PBEsol run on LaY in P-6m2, +3.6% biaxial strain in the (0001) plane finished: strain component in the direction normal to (0001) = -2.217 %
PBEsol run on CdHgSTe in P3m1, biaxially strained by +1.6% in the (0001) plane finished: strain component in the direction normal to (0001) = -1.297 %
PBEsol run on Fe3Co2Mn intermetallic in P-3m1, biaxially strained by +1% in the (0001) plane finished: strain component in the direction normal to (0001) = -0.619 %
PBEsol run on Ta7Fe6 in R-3m, +1.6% biaxial strain in the (0001) plane finished: strain component in the direction normal to (0001) = -1.752 %
PBE+D3(BJ) run on lead zinc iodide (PbZnI4) in P3m1, biaxially strained by +2.4% in the (0001) plane finished: strain component in the direction normal to (0001) = -1.706 %
r²SCAN run on LaPd5 intermetallic in P6/mmm, biaxially strained by +3% in the (0001) plane finished: strain component in the direction normal to (0001) = -2.778 %
PBEsol run on AgAl intermetallic in R-3m, biaxially strained by +1.2% in the (0001) plane finished: strain component in the direction normal to (0001) = -0.782 %
PBEsol run on Zn6SeS2Te3 in P31m, biaxially strained by -1.6% in the (0001) plane finished: strain component in the direction normal to (0001) = 0.939 %
LDA run on ordered Ta0.8Nb0.2C in R-3m, biaxially strained by +1% in the (0001) plane finished: strain component in the direction normal to (0001) = -0.754 %
PBE run on molybdenum cobalt nickel phosphide (Mo2CoNiP2) in P-62m, biaxially strained by +1% in the (0001) plane finished: strain component in the direction normal to (0001) = -0.939 %
PBEsol run on hexagonal CdTe in P6_3mc, biaxially strained by +1.6% in the (0001) plane finished: strain component in the direction normal to (0001) = -1.224 %
PBEsol run on Ni2AsBi in P-6m2, biaxially strained by +0.75% in the (0001) plane finished: strain component in the direction normal to (0001) = -1.087 %
PBE run on cadmium zinc oxide (CdZn5O6) in P3m1, biaxially strained by -0.5% in the (0001) plane finished: strain component in the direction normal to (0001) = 0.451 %
rev-vdW-DF2 run on ordered W0.75Mo0.25Te2 in P-6m2, biaxially strained by +3% in the (0001) plane finished: strain component in the direction normal to (0001) = -1.489 %
LDA run on B2NP in R3m, -2.4% biaxial strain in the (0001) plane finished: strain component in the direction normal to (0001) = 0.751 %
rev-vdW-DF2 run on NbMoSe4 in P-6m2, -1.2% biaxial strain in the (0001) plane finished: strain component in the direction normal to (0001) = 0.444 %
PBE+D3(BJ) run on WMoS3Se in P3m1, biaxially strained by -1.5% in the (0001) plane finished: strain component in the direction normal to (0001) = 0.519 %
r²SCAN run on delafossite AgTaN2 in R-3m, +1% biaxial strain in the (0001) plane finished: strain component in the direction normal to (0001) = -0.462 %
rev-vdW-DF2 run on ScGe2SbTe5 in P3m1, biaxially strained by -2.4% in the (0001) plane finished: strain component in the direction normal to (0001) = 1.930 %
r²SCAN run on Bi2SbTe3 in P-3m1, biaxially strained by -0.8% in the (0001) plane finished: strain component in the direction normal to (0001) = 1.629 %
LDA run on ordered ZnS0.5Se0.5 in P3m1, biaxially strained by -1.5% in the (0001) plane finished: strain component in the direction normal to (0001) = 0.961 %
PBEsol run on InGaPAs in P3m1, biaxially strained by +1.2% in the (0001) plane finished: strain component in the direction normal to (0001) = -0.567 %
PBE+D3(BJ) run on BiSbSeTe2 in R3m, +3.6% biaxial strain in the (0001) plane finished: strain component in the direction normal to (0001) = -4.014 %
PBE run on InAlO3 in R3c, +2% biaxial strain in the (0001) plane finished: strain component in the direction normal to (0001) = -1.300 %
PBE+D3(BJ) run on BiSb3Se2Te4 in R3m, biaxially strained by +2% in the (0001) plane finished: strain component in the direction normal to (0001) = -2.216 %
rev-vdW-DF2 run on Ge2As2Te5 in P-3m1, -0.8% biaxial strain in the (0001) plane finished: strain component in the direction normal to (0001) = 0.807 %
PBEsol run on ordered Sn0.2Si0.8C in R3m, biaxially strained by +1.5% in the (0001) plane finished: strain component in the direction normal to (0001) = -0.358 %
PBE run on ZnSiN2 in R3m, -1% biaxial strain in the (0001) plane finished: strain component in the direction normal to (0001) = 0.479 %
PBE run on Mg7SeTe6 in R-3m, biaxially strained by +1.2% in the (0001) plane finished: strain component in the direction normal to (0001) = -0.733 %
PBE run on CdHgSeTe in R3m, biaxially strained by +3% in the (0001) plane finished: strain component in the direction normal to (0001) = -2.240 %
PBE run on Cs6OBr4 in R-3c, biaxially strained by +0.8% in the (0001) plane finished: strain component in the direction normal to (0001) = -0.403 %
PBEsol run on In7AlP3Sb5 in P3m1, biaxially strained by +2.4% in the (0001) plane finished: strain component in the direction normal to (0001) = -1.319 %